Crystal, Space group, Case, Functional, Remark, Result
hydroxylated hexagonal La₂O₃(0001) at a coverage of 10.0 OH per nm², -, "band of the bend of OH bonded to two La and Mo (the lower in wavenumber of 2 such; one mode per cell) at the reacting site after the step O-H* + MoO2Cl2 → O-MoO2Cl* + HCl, cell area 1.2 nm²", r2SCAN+rVV10, such values missed their lab check in r2SCAN+rVV10; one of several forms of this termination; the product may have lower forms, harmonic normal-mode frequency 781 cm^-1; harmonic vibrational frequency upon H-to-D isotopic substitution 572 cm^-1
α-quartz (SiO₂) (0001) with 9.7 geminal silanols per nm² and 2.8 per nm² of added HCl, -, "one impact of a neutral 50 eV Ar atom, incident along the normal, on a line that passes 1.88 Å from Cl 2.1 Å above the top and 0.48 Å from H 0.6 Å above the top, slab at 0 K", r2SCAN molecular dynamics, "the total energy wasn't well conserved; one trajectory, not a mean", largest recoil energy imparted to any one silicon atom of the target 3.68 eV; largest recoil energy imparted to any one oxygen atom of the target 17.68 eV; largest recoil energy imparted to any one hydrogen atom of the target 4.44 eV; largest recoil energy imparted to any one chlorine atom of the target 2.61 eV
"amorphous multicomponent oxide with In, Ga and Zn cations in a mole ratio of 5:1:6", -, "Zn atom (neighbours O at 1.90, 1.96, 1.98 and 1.98 Å; nearest metal In at 3.06 Å; 2.43 Å from the defect) at interstitial H (charge +1; as a hydroxyl; nearest metals Zn at 2.4 Å, Zn at 2.4 Å, In at 2.6 Å, Ga at 2.7 Å and In at 2.9 Å)", HSE06 on r2SCAN geometries, such values missed their lab check; a learned potential made the glass, ⁶⁷Zn quadrupole coupling C_Q (eQV_zz/h) 10.7 MHz; EFG asymmetry parameter η 0.45
alpha-Al2O3, R-3c, "N on O's site, net spin 1 μB at charge 0 and 0 μB at charge -1", HSE06 + one-dimensional multiphonon theory, "from an extrapolated curve; other routes probably dominate; such values missed their lab check badly, and real capture can be far faster", "hole-capture cross section of the -1 charge state at 300 K, direct multiphonon process 4.1e-18 cm²; hole-capture cross section of the -1 charge state at 150 K, direct multiphonon process 5.5e-18 cm²; hole-capture cross section of the -1 charge state at 450 K, direct multiphonon process 5.6e-18 cm²; hole capture coefficient Cp at 300 K by direct multiphonon capture, initial charge state -1 3.3e-11 cm³/s; local Arrhenius activation energy of the cross-section for capturing a hole at charge -1, near 300 K 0.01 eV"
bare SnO₂(110) in the rutile structure, -, "band of the symmetric Mo-O stretch of O bonded to Mo and two Sn (one mode per cell) at the reacting site after the step MoO2Cl2 → MoO2Cl* + Cl*, cell area 1.3 nm²", r2SCAN+rVV10, the product may have lower forms, average bond length for the stretching mode 1.940 Å; Cartesian IFC between the bonded atoms in the bond direction 11.3 eV/Å²; contribution of the assigned motion to the band 76 %
amorphous InGaZnO4 (cooled at 3 K/ps), -, "In atom (neighbours O at 2.05, 2.08, 2.09, 2.26 and 2.45 Å; nearest metal Zn at 2.92 Å; 6.3 Å from the defect) at an O vacancy holding one H (charge 0; as H on metal; the missing O was bonded to 2 In and 1 Ga; nearest metals Ga at 1.7 Å, In at 2.0 Å, In at 2.4 Å, Ga at 3.3 Å and Zn at 3.4 Å)", r²SCAN, a learned potential made the glass; it may ionize in a larger cell; this form is never the stable one in HSE06, l = 0 component of the spin population in the atom's PAW augmentation sphere 0.009 electrons; p component of the local spin magnetization in the PAW sphere 0.004 electrons; d-projected spin population within the atomic PAW sphere 0.001 electrons
an S vacancy with added O near the interface of amorphous SiO2 on monolayer MoS2, -, 1.5 Å into the monolayer MoS2 from interface 1, HSE06+D3(BJ), one site in one model; a broken-symmetry spin state; not checked against measurements, "binding energy of O relative to the free atom (positive = bound), Fermi energy at the conduction band edge of monolayer MoS₂ 6.17 eV"
HfSiO4, I41/amd, "Fe on Hf's site, charge +1, spin 7/2, about C1 symmetry, nucleus: O with 1 Si at 1.63 Å, 1 Fe at 1.98 Å and 1 Hf at 2.26 Å, 1.98 Å from the atom with the most spin", HSE, -, isotropic hyperfine parameter a for ¹⁷O -12.2 MHz; A_dip(¹⁷O) (A∥ = A_iso + 2A_dip) -1.47 MHz; ¹⁷O NQCC -3.56 MHz; EFG asymmetry parameter η 0.87; atomic spin population (Voronoi partitioning) 0.105 electrons; local s-channel spin population (PAW-sphere projection) 0.010 electrons
germanium, -, "molybdenum substitutional, at the measured lattice, charge 0, spin 1, about Td symmetry, nucleus: Mo with 4 Ge at 2.48 to 2.49 Å, part of the defect and with the most spin", r2SCAN on HSE06 geometries, not checked against measurements, ⁹⁵Mo nuclear quadrupole coupling constant 0.00 MHz
gallium(III) arsenide, -, "sulfur-vacancy pair (S_As–V_Ga), charge -1, spin 1/2, about Cs symmetry, nucleus: As with 3 Ga at 2.43 to 2.47 Å, with the most spin, mean of 2 alike", HSE, -, quadrupole coupling constant e²qQ/h of ⁷⁵As 49.5 MHz; EFG asymmetry parameter η 0.41; atomic spin population (Voronoi partitioning) 0.271 electrons; local s-channel spin population (PAW-sphere projection) 0.019 electrons; integrated p spin density inside the atomic PAW sphere 0.136 electrons
"adsorbed IrCl on IrAl(110) (mixed Al/Ir termination, I precoverage 4.9 nm⁻²)", -, surface cell area 1.02 nm², rev-vdW-DF2, this method missed its lab check on clean surfaces, "formation energy E_f with respect to solid iridium and gaseous HCl and H₂ 0.05 eV; E_ads − E_ads(clean surface), positive if weaker -0.08 eV"
amorphous Ga-Zn oxide (Ga:Zn = 1:5), -, "Zn atom (bonded to 4 O; to 5 O without the defect; 3.90 Å from the defect) at an O vacancy (charge 0; the missing O was bonded to 4 Zn; nearest metals Zn at 1.5 Å, Zn at 1.7 Å, Zn at 2.4 Å, Zn at 2.9 Å and Zn at 3.0 Å)", HSE06 on r2SCAN geometries, "such values missed their lab check; a learned potential made the glass; includes a lasting rearrangement of the glass; the sign means little, as η is near 1", ⁶⁷Zn quadrupole coupling C_Q (eQV_zz/h) -24.2 MHz
In₂O₃ with an amorphous structure, -, "O atom (bonded to 4 In; 3.58 Å from the defect) at an O vacancy (charge 0; the missing O was bonded to 4 In; nearest metals In at 1.8 Å, In at 1.9 Å, In at 2.2 Å, In at 2.9 Å and In at 3.5 Å)", r²SCAN, such values missed their lab check; a learned potential made the glass; it may ionize in a larger cell, ¹⁷O quadrupolar coupling constant C_Q 5.10 MHz; EFG asymmetry parameter η 0.34
"amorphous multicomponent oxide with In, Ga and Zn cations in a mole ratio of 3:1:1", -, "O atom (bonded to 2 In and 2 Zn; 3.25 Å from the defect) at interstitial H (charge +1; as a hydroxyl; nearest metals In at 2.5 Å, Ga at 2.6 Å, Zn at 2.6 Å, In at 2.6 Å and In at 2.7 Å)", r²SCAN, "not checked against measurements; a learned potential made the glass; without the cell's charged background, about 0.2 eV higher per unit of positive charge; with the core hole its sign may differ", initial-state chemical shift of the O 1s binding energy from its mean in the defect-free film 0.31 eV; initial-state chemical shift of the O 1s XPS binding energy from the same atom's defect-free value 0.24 eV
"amorphous multicomponent oxide with In, Ga and Zn cations in a mole ratio of 5:1:3", -, "In atom (bonded to 5 O at 2.02 to 2.26 Å), quenched sample no. 5, free of defects", r²SCAN, "such values missed their lab check, which had only other elements; a learned potential made the glass", ¹¹⁵In quadrupole coupling C_Q (eQV_zz/h) -156 MHz; EFG asymmetry parameter η 0.34
gallium(III) nitride, -, "scandium-vacancy pair (Sc_Ga–V_Ga), ground-state configuration in each charge state", HSE, not checked against measurements, "change in charged-state formation energy at EF = VBM, q = -1, hydrostatic ΔV/V = -1.5% 149 meV; change in charged-state formation energy at EF = VBM, q = -1, hydrostatic ΔV/V = +1.5% -165 meV; formation energy at -2% (001) biaxial strain relative to the unstrained crystal, charge state -1, Fermi level at the valence band maximum 283 meV; formation energy at +2% (001) biaxial strain relative to the unstrained crystal, charge state -1, Fermi level at the valence band maximum -608 meV; change in defect formation energy at -1% strain under uniaxial stress along [100] for charge state -1, most favorable orientation, Fermi level at the VBM 18 meV; change in defect formation energy at +1% strain under uniaxial stress along [100] for charge state -1, most favorable orientation, Fermi level at the VBM -112 meV"